compound	symmetry	theory	E_f [eV atom⁻¹]
Sc₂Se₃	Fddd	r²SCAN	-2.0